Computed values

| crystal | space group | functional | result | experiment |
|---|---|---|---|---|
| rhombohedral CdBiO<sub>3</sub> | R3, no. 146 | GGA-PBEsol | C<sub>44</sub> 30.23 GPa; ν (Hill average) 0.357; polycrystalline longitudinal sound velocity 4.310 km/s; S-wave velocity of the polycrystalline material 2.032 km/s; θ<sub>D</sub>^el 280.1 K | - |
| hexagonal Ru<sub>4</sub>Rh<sub>3</sub>Ni | P-6m2, no. 187 | MACE-MPA-0 (machine-learned potential) | C<sub>44</sub> 125.1 GPa; ν (Hill average) 0.277; polycrystalline longitudinal sound velocity 6.589 km/s; S-wave velocity of the polycrystalline material 3.658 km/s; θ<sub>D</sub>^el 507.5 K | - |
| tetragonal SrPtAl<sub>2</sub>Si | I4mm, no. 107 | PET-OMAD-S (machine-learned potential) | C<sub>44</sub> 52.27 GPa; ν (Hill average) 0.280; polycrystalline longitudinal sound velocity 4.784 km/s; S-wave velocity of the polycrystalline material 2.644 km/s; θ<sub>D</sub>^el 326.8 K | - |
| Hf2NiAg3 | P4mm | PET-OMat-S (machine-learned potential) | C<sub>44</sub> 56.28 GPa; ν (Hill average) 0.355 | - |
| tetragonal MoPt<sub>8</sub> | I4/mmm, no. 139 | MEAM (force field) | C<sub>44</sub> 84.10 GPa; ν (Hill average) 0.390; polycrystalline longitudinal sound velocity 4.295 km/s; S-wave velocity of the polycrystalline material 1.821 km/s; θ<sub>D</sub>^el 248.9 K | - |
| tetragonal Co<sub>3</sub>Pt<sub>4</sub>Ni | I4/mmm, no. 139 | MACE-MPA-0 (machine-learned potential) | C<sub>44</sub> 128.2 GPa; ν (Hill average) 0.308; polycrystalline longitudinal sound velocity 4.864 km/s; S-wave velocity of the polycrystalline material 2.559 km/s; θ<sub>D</sub>^el 357.6 K | - |
| rhombohedral Nb<sub>2</sub>PtAl<sub>3</sub> | R-3m, no. 166 | MACE-MPA-0 (machine-learned potential) | C<sub>44</sub> 84.28 GPa; ν (Hill average) 0.263; polycrystalline longitudinal sound velocity 5.734 km/s; S-wave velocity of the polycrystalline material 3.253 km/s; θ<sub>D</sub>^el 429.9 K | - |
| ilmenite-type ZnTiO<sub>3</sub> | - | rigid-ion Morse (force field) | C<sub>44</sub> 46.66 GPa; ν (Hill average) 0.309; polycrystalline longitudinal sound velocity 7.135 km/s; S-wave velocity of the polycrystalline material 3.751 km/s; θ<sub>D</sub>^el 572.9 K | - |
| tetragonal Co<sub>3</sub>Ni<sub>4</sub> | I4/mmm, no. 139 | PET-OMat-S (machine-learned potential) | C<sub>44</sub> 136.4 GPa; ν (Hill average) 0.277 | - |
| HgIn4P4S | R3m | PET-MAD-S 1.6 (machine-learned potential) | C<sub>44</sub> 23.60 GPa; ν (Hill average) 0.312; polycrystalline longitudinal sound velocity 4.330 km/s; S-wave velocity of the polycrystalline material 2.265 km/s; θ<sub>D</sub>^el 255.4 K | - |
| trigonal PoBiBr | P3m1, no. 156 | PET-MAD-S 1.6+D3(BJ) (machine-learned potential) | C<sub>44</sub> 13.32 GPa; ν (Hill average) 0.286 | - |
| rhombohedral Na<sub>2</sub>TaBiO<sub>6</sub> | R3, no. 146 | MACE-MPA-0 (machine-learned potential) | C<sub>44</sub> 38.62 GPa; ν (Hill average) 0.296 | - |
| trigonal Rb<sub>3</sub>RhF<sub>6</sub> | P-3m1, no. 164 | SevenNet-0 (machine-learned potential) | C<sub>44</sub> 5.65 GPa; highest zone-center phonon frequency of the computed cell 488.3 cm-1; ν (Hill average) 0.230; polycrystalline longitudinal sound velocity 2.679 km/s; S-wave velocity of the polycrystalline material 1.586 km/s; θ<sub>D</sub>^el 182.5 K | - |
| wurtzite InP | P6<sub>3</sub>mc, no. 186 | GFN1-xTB (tight binding) | C<sub>44</sub> 20.19 GPa; ν (Hill average) 0.337; polycrystalline longitudinal sound velocity 4.716 km/s; S-wave velocity of the polycrystalline material 2.337 km/s; θ<sub>D</sub>^el 261.3 K | InP (F-43m): longitudinal speed of sound = 5.13 km/s, transverse speed of sound = 3.08 km/s; InP (cubic, F-43m): Debye temperature = 420 K (300 K); InP (zincblende, F-43m): Poisson's ratio = 0.369 (300 K, stress and strain within {111} plane; derived from measured elastic constants, ultrasonic wave velocity) |
| CaCu2Al | R-3m | PET-OMat-S (machine-learned potential) | C<sub>44</sub> 17.33 GPa; ν (Hill average) 0.260; polycrystalline longitudinal sound velocity 4.899 km/s; S-wave velocity of the polycrystalline material 2.789 km/s; θ<sub>D</sub>^el 343.1 K | - |
| tetragonal CrPt<sub>4</sub> | I4/m, no. 87 | PET-OMat-S (machine-learned potential) | C<sub>44</sub> 107.9 GPa; ν (Hill average) 0.330; polycrystalline longitudinal sound velocity 4.151 km/s; S-wave velocity of the polycrystalline material 2.093 km/s; θ<sub>D</sub>^el 283.0 K | - |